Q: What does DFT (r2SCAN) give for an O vacancy near the interface of monoclinic HfO2(001) on amorphous SiO2 (6.2 Å into the amorphous SiO2 from interface 1) (remark: one site in one model; shallow levels aren't counted; includes a wider rearrangement of the stack)?
A: The stable charge state with the Fermi level at the VBM of monoclinic HfO2 is 2 e and the equilibrium charge state q for EF at the monoclinic HfO2 CBM is 0.00 e.

Q: What does r2SCAN+rVV10//rev-vdW-DF2 give for HCOO adsorbed on Ru(10-15) precovered with 1.8 (EtCp) per nm² (1.69 nm² cell) (remark: the same calculation in rev-vdW-DF2 missed its lab check on clean surfaces)?
A: The formation energy relative to H2O(g), CH4(g) and H2(g) is 0.00 eV.

Task: estimate the DFT (r2SCAN) result for Si3Ge (P-4m2) doped with nitrogen to 2.5×10²⁰ cm⁻³ (2.08% of the germanium sites) (ordered alloy, periodic array of neutral dopants, at the undoped r2SCAN lattice, site symmetry m, no spin-orbit coupling) (remark: not checked against measurements; another form is close in energy, and other methods may prefer it; one dopant per cell can't show mixed charge states).
Answer: ratio of free-carrier concentration in the host bands to dopant concentration 0.00

Task: estimate the DFT (r2SCAN) result for rhodium (#225) (in uniaxial strain normal to (110), lateral lattice held) (remark: run without spin, though a magnetic state lies lower at the highest stress; past the first instability in r2SCAN).
Answer: volumetric strain at a tensile strain of 12% 12.0 %, volumetric strain at a tensile strain of 15% 15.0 %, volumetric strain at a tensile strain of 18% 18.0 %, volumetric strain at a tensile strain of 21% 21.0 %, volumetric strain at a tensile strain of 24% 24.0 % and volumetric strain at a tensile strain of 27% 27.0 %

Q: What does LDA on rescaled PBEsol geometries give for the [001] step on the (110) surface of molybdenum disilicide (C11b structure, unreconstructed, one layer high) (remark: not checked against measurements; fitted to a few narrow terraces)?
A: The step-step interaction coefficient A (energy per unit length A/w², terrace width w) is 655 meV Å.

Q: What does TASK on r2SCAN geometries give for Ia-3 In2O3 with 4.8×10²⁰ Sb atoms/cm³ occupying 1.56% of the In positions (periodic array of neutral dopants, site beside 6 O, at the undoped r2SCAN lattice, no spin-orbit coupling) (remark: the same calculation in HSE06 missed its lab check)?
A: The optical band gap widening of the undoped host with the same number of electrons in the rigid-band model is 1.128 eV, the optical effective mass m*_opt from rigidly filling the undoped host's conduction band with as many electrons is 0.397 m0 and the bare plasma energy for the same number of electrons in the rigid bands of the undoped host is 1.82 eV.

Q: What does DFT (r2SCAN) give for V_O–2F complex near the interface of a-ZrO2 on a-Al2O3 (0.1 Å into the amorphous Al2O3 from interface 1) (remark: one site in one model; the defect moves or rebonds away from this site; a lower structure may be missing; its depth differs with its charge; not checked against measurements)?
A: The total detachment energy of 2 F to free atoms, Fermi level at midgap of amorphous ZrO2 is 8.45 eV.

Task: estimate the hybrid DFT (HSE06) result for interstitial F in amorphous In-Zn oxide (In:Zn = 2:1) (at a site where it rests at charge -1 as a fluoride ion, with F bonded to Zn at 2.07 Å, In at 2.18 Å, In at 2.47 Å, Fermi level at the conduction band minimum, against ½F2) (remark: a learned potential made the glass; not checked against measurements; one site in one model).
Answer: formation energy at charge -1 -2.89 eV

Task: estimate the ωB97M-V/C-PCM//B3LYP-D4 result for the aqueous cleavage of the Si-N bond of Si(NHSiH3)F2-NHSiH3 (a cluster model of silicon nitride) by two HF (3 further explicit waters, etchant at 1 mol/L, its parts already together, associative path) (remark: this method missed its lab check; ωB97M-V's Si-N barriers are far below those from measured etch rates).
Answer: ΔG‡ at 25 °C (maximum rise in G from the reactants or any prior minimum) 57.4 kJ mol⁻¹ and base-10 logarithm of the per-bond Eyring rate in s⁻¹ at 25 °C and a pre-associated etchant concentration of 1 mol L⁻¹ 2.7

Q: What does hybrid DFT (HSE06) give for the Sr_Hf–V_O complex in m-hafnium oxide (on the O site with 3 Hf neighbours at a mean 2.08 Å, net spin 0 μB at charge +2 and 1 μB at charge +1, in a metastable form at charge +2) (remark: may be a broken-symmetry spin state; one charge is never the lowest (negative U); the host also self-traps holes; such energies were too low in their lab check)?
A: The vertical absorption energy for exciting a valence band electron to the defect at charge +2 is 1.54 eV.

Q: What does ωB97X-D3(BJ) give for gaseous ScCl3(thf) (name: trichloro(tetrahydrofuran)scandium)?
A: The zero-point energy correction is 3.374 eV.

Task: estimate the HSE06 ΔSCF on r2SCAN geometries result for Zr on La's site in hexagonal La2O3 (P-3m1) (charge -1, atom: O with 5 La at 2.48 to 2.81 Å, 3.4 Å from the defect) (remark: such values missed their lab check).
Answer: O 1s XPS chemical shift vs. the equivalent site in the defect-free crystal -0.33 eV and ΔEB(O 1s) relative to the perfect-crystal O site average -0.59 eV